compound; symmetry; functional; ε_1 at 633 nm; imaginary part of the dielectric constant at a wavelength of 633 nm
Ba3Ta4O12; Im-3m, no. 229; r²SCAN; 0.51; 0.22